Computed values

Compound & Symmetry & Case & Theory & Remark & Result \\
\hline
anatase titanium dioxide & #141 & Fe-for-Ti substitution, net magnetization 4 μB (q = 0), 5 μB (q = -1) & DD-r2SCAN + one-dimensional multiphonon theory with HSE06 coupling & other routes probably dominate; depends on where the coupling is taken; such values missed their lab check badly, and real capture can be far faster & direct multiphonon electron capture cross-section at 300 K, charge state 0 2.1e-21 cm² \\
monoclinic zirconia & #14 & Ga-for-Zr substitution, spin magnetic moments of 2 and 1 μB in charge states +1 and 0, respectively, metastable in charge state +1 & r2SCAN + one-dimensional multiphonon theory with HSE06 coupling & the same atoms are lower as another defect; one charge would lose its carrier to a band; the host also self-traps holes; from an extrapolated curve; such values missed their lab check badly, and real capture can be far faster & hole-capture cross section of the 0 charge state at 300 K, direct multiphonon process 2.8e-17 cm² \\
monoclinic gallium oxide & - & Zr–vacancy defect pair (Zr_Ga–v_Ga), 4-fold O-coordinated Ga site (mean distance 1.84 Å) and 4-fold O-coordinated Ga site (mean distance 1.84 Å), total magnetic moment 1 μB for q = -1 and 0 μB for q = -2, metastable configuration for q = -1 & DD-r2SCAN + one-dimensional multiphonon theory with HSE06 coupling & it has rearranged away from the named sites; one charge is never the lowest (negative U); such values missed their lab check badly, and real capture can be far faster & direct multiphonon electron capture cross-section at 300 K, charge state -1 6.4e-23 cm² \\
α-alumina & - & interstitial Pt atom, spin magnetic moments of 1 and 0 μB in charge states -1 and -2, respectively, metastable in charge state -2 & HSE06 + one-dimensional multiphonon theory & one charge is never the lowest (negative U); depends on where the coupling is taken; such values missed their lab check badly, and real capture can be far faster & direct multiphonon electron capture cross-section at 300 K, charge state -1 4.1e-16 cm²; direct multiphonon electron capture cross-section at 150 K, charge state -1 8.8e-17 cm²; direct multiphonon electron capture cross-section at 450 K, charge state -1 9.1e-16 cm²; electron trapping coefficient at 300 K via direct multiphonon emission, trap charge state -1 prior to capture 7.7e-09 cm³/s; local Arrhenius activation energy of the electron-capture cross-section σn at about 300 K, trap charge -1 before capture 0.05 eV \\
α-quartz silica & - & Hf–F defect pair (Hf_Si–F_i), spin magnetic moments of 0 and 1 μB in charge states +1 and 0, respectively, metastable in charge state +1 & DD-r2SCAN + one-dimensional multiphonon theory with HSE06 coupling & the same atoms are lower as another defect; a lower electronic state was found; one vibration describes it poorly; from an extrapolated curve; other routes probably dominate; such values missed their lab check badly, and real capture can be far faster & direct multiphonon electron capture cross-section at 300 K, charge state +1 2.2e-21 cm² \\
wurtzite aluminum nitride & #186 & Zn–vacancy defect pair (Zn_Al–v_N), net magnetization 0 μB (q = 0), 1 μB (q = -1) & HSE06 + one-dimensional multiphonon theory & such values missed their lab check badly, and real capture can be far faster & direct multiphonon electron capture cross-section at 300 K, charge state 0 1.3e-15 cm²; direct multiphonon electron capture cross-section at 150 K, charge state 0 2e-15 cm²; direct multiphonon electron capture cross-section at 450 K, charge state 0 9.3e-16 cm²; electron trapping coefficient at 300 K via direct multiphonon emission, trap charge state 0 prior to capture 2.7e-08 cm³/s; local Arrhenius activation energy of the electron-capture cross-section σn at about 300 K, trap charge 0 before capture -0.02 eV \\
cubic scandium oxide & #206 & interstitial H atom, net magnetization 1 μB (q = 0), 0 μB (q = -1) & DD-r2SCAN + one-dimensional multiphonon theory with HSE06 coupling & one charge is never the lowest (negative U); from an extrapolated curve; other routes probably dominate; depends on where the coupling is taken; such values missed their lab check badly, and real capture can be far faster & hole-capture cross section of the -1 charge state at 300 K, direct multiphonon process 2.6e-17 cm² \\
wurtzite GaN & P63mc & Mn on Ga's site next to a vacancy of N, net spin 3 μB at charge +2 and 4 μB at charge +1 & HISS + one-dimensional multiphonon theory with HSE06 coupling & a lower electronic state was found; such values missed their lab check badly, and real capture can be far faster & hole-capture cross section of the +1 charge state at 300 K, direct multiphonon process 1.2e-18 cm² \\